{"formula": "isolated slab with 6 metal-atom layers built from bulk P42/nmc ZrO₂ in the (110) orientation", "case": "indices based on a 3.6 × 3.6 × 5.2 Å unit cell, Cl substituted for 1 O per 26 Å² on each face, 2 Cl per O removed", "xc": "r2SCAN+rVV10", "remark": "not checked against measurements; it may have no barrier to the lower form; only metastable", "tensile (+) or compressive (−) surface stress along the cell's 5.08 Å axis [N/m]": -5.17, "transverse surface stress (90° to the 5.08 Å cell axis, tensile > 0) [N/m]": -3.53, "abs. shear surface stress (along the 5.08 Å cell axis) [N/m]": 0.71}
{"formula": "H adsorbed on clean Al(111), coverage 1.2 nm⁻²", "case": "removal of one surface atom as Al(g), surface unit cell of 0.83 nm²", "xc": "rev-vdW-DF2//r2SCAN+rVV10", "remark": "not checked against measurements; an upper bound", "removal energy at the easiest site found, with any ligands taken from the surface [eV]": 3.57}
{"formula": "amorphous WO3 with 4.1 OH per nm² (a model of tungsten's native oxide)", "case": "reaction O-H* + HfCl4 → O-HfCl3* + HCl at a full inhibitor layer of acetic acid (bound by AcOH + OH* → C2H3O2* + H2O; 3.4 per nm²), 1.46 nm² cell", "xc": "rev-vdW-DF2//r2SCAN+rVV10", "remark": "not checked against measurements; one patch of a glass that a learned potential made", "energy change of reaction from isolated reactants to adsorbed products [eV]": -0.47, "overall reaction energy, separated reactants to separated products [eV]": -0.17}
{"formula": "Mn-doped polar orthorhombic ZrO₂ (Pca2₁) with Mn on 6.25% of cation sites and charge-compensating vacancies on 3.12% of O sites", "case": "fully relaxed, one Zr₃₀Mn₂O₆₂ special quasirandom structure (SQS), single-domain, x_1 along the long axis and x_3 along P, with P referenced to fluorite", "xc": "PBEsol", "remark": "not checked against measurements", "33 component of the piezoelectric stress tensor e [C m⁻²]": -1.26, "31 component of the piezoelectric stress tensor e [C m⁻²]": -1.30, "32 component of the piezoelectric stress tensor e [C m⁻²]": -1.68, "15 component of the piezoelectric stress tensor e [C m⁻²]": -0.19, "24 component of the piezoelectric stress tensor e [C m⁻²]": 0.66}
{"formula": "the reaction cyclo[CCCH2CH2CCCH2CH2]* + O* → cyclo[CCCH2CH2CCCH2CH]* + OH* on Ir(211)", "xc": "r2SCAN+rVV10//rev-vdW-DF2", "remark": "the same calculation in rev-vdW-DF2 missed its lab check", "Ea relative to separately adsorbed reactants [eV]": 1.69}
{"formula": "an isolated pair of neutral Se and Sr atoms", "case": "lowest electronic state found, relative to the separate atoms", "xc": "scalar-relativistic LDA", "remark": "not checked against measurements", "pair interaction energy at an interatomic distance of 2.2 Å [eV]": -3.041, "pair interaction energy at an interatomic distance of 2.4 Å [eV]": -3.953}
{"formula": "β-trisilicon tetranitride", "case": "platinum at the silicon position, chemical potentials referenced to the elemental phases", "xc": "rev-vdW-DF2 with HSE06 band edges", "remark": "not checked against measurements", "energy of defect formation with the Fermi level at the gap centre [eV]": 8.01, "preferred defect charge q with the electron chemical potential at mid-gap [e]": -1}
{"formula": "copper dialuminide (CuAl₂)", "sg": "I4/mcm", "case": "oxygen in an interstitial position", "xc": "PBEsol + defect scattering theory", "remark": "not checked against measurements", "direction-averaged residual resistivity per atomic percent in the dilute limit [μΩ cm per at.%]": 7.92}
{"formula": "amorphous In-Zn oxide (In:Zn = 1:5)", "case": "O atom (bonded to 4 Zn; 2.82 Å from the defect) at an O vacancy holding one H (charge +1; as H on metal; the missing O was bonded to 1 In and 3 Zn; nearest metals Zn at 1.9 Å, Zn at 2.0 Å, In at 2.4 Å, Zn at 2.8 Å and Zn at 3.1 Å)", "xc": "r2SCAN", "remark": "such values missed their lab check; a learned potential made the glass", "¹⁷O quadrupolar coupling constant C_Q [MHz]": 1.65, "asymmetry parameter of the nuclear quadrupole interaction": 0.52}
{"formula": "gas-phase addition reaction of MoO₂Cl₂ with H₂O giving MoO(OH)₂Cl₂", "xc": "transition-state theory with Eckart tunneling on ωB97M-V//ωB97X-D3(BJ)", "remark": "not checked against measurements; may be far slower at low pressure", "log10 of the fraction of collisions leading to reaction at 100 °C (high-pressure limit)": -15.0, "log10 of the fraction of collisions leading to reaction at 200 °C (high-pressure limit)": -12.9, "log10 of the fraction of collisions leading to reaction at 300 °C (high-pressure limit)": -11.5, "log10 of the fraction of collisions leading to reaction at 400 °C (high-pressure limit)": -10.5}
{"formula": "Al substituting for Rh at the asymmetric 52.2° grain boundary (3 -4 0)/(2 -11 10) (Σ75) in CsCl-type RhAl", "case": "lowest arrangement found, 3.01 antisite atoms per nm²", "xc": "PBEsol", "remark": "not checked against measurements", "mean energy of segregation per antisite defect from a substitutional lattice site in bulk RhAl (negative if exothermic) [eV]": -2.29}
{"formula": "amorphous In-Ga-Zn-O (In:Ga:Zn = 2:2:1)", "case": "Zn atom (bonded to 5 O at 1.97 to 2.30 Å), non-defective cell, melt-quench realization 4", "xc": "HSE06 on r2SCAN geometries", "remark": "such values missed their lab check; a learned potential made the glass", "C_Q(⁶⁷Zn) [MHz]": 18.3}
{"formula": "H-transfer step from adsorbed (CH₃)₂NNH₂ to the W(110) surface, (CH₃)₂NNH₂* → CH₃N(CH₂)NH₂* + H*", "xc": "r2SCAN+rVV10//rev-vdW-DF2", "remark": "the same calculation in rev-vdW-DF2 missed its lab check", "ETS − EIS, with the adsorbed reactant as initial state [eV]": 0.46, "Ea,app (from the gas-phase reactant) [eV]": -1.67}
{"formula": "clean (111) surface of copper", "case": "MoO2Cl2 adsorbed on a full inhibitor layer of pyridine (bound by pyridine → C5H4N* + ½ H2; 4.7 per nm²), 1.48 nm² surface unit cell", "xc": "transition-state theory on rev-vdW-DF2//r2SCAN+rVV10", "remark": "not checked against measurements; the adsorbed precursor is ionized, so this holds only at about one per cell; with estimated vibrations", "Arrhenius activation energy Ea,des for desorption of the intact molecule, T = 400 °C [eV]": 0.89, "common logarithm of k_des in s⁻¹ for the molecularly adsorbed species leaving intact at 250 °C": 7.8, "common logarithm of k_des in s⁻¹ for the molecularly adsorbed species leaving intact at 400 °C": 9.8, "common logarithm of k_des in s⁻¹ for the molecularly adsorbed species leaving intact at 550 °C": 10.9}
{"formula": "C2H4 adsorbed on bare TiN(100)", "case": "coverage 0.86 per nm², intact", "xc": "vdW-DF2", "remark": "the same calculation in r2SCAN+rVV10 missed its lab check", "Ead (negative values indicate attraction to the surface) [eV]": -0.33}
{"formula": "C in place of one Si atom 5.1 Å below the Si-terminated C49-TiSi2(021) surface", "case": "axes a < c < b", "xc": "BEEF-vdW on rescaled rev-vdW-DF2 geometries", "remark": "the same calculation in rev-vdW-DF2 missed its lab check on pure metals; the real surface would probably be partly covered by its own adatoms", "C-on-Si formation energy E_form (chemical potentials: gas-phase CH₄ − 2 H₂ for C, elemental solid for Si) [eV]": 4.22}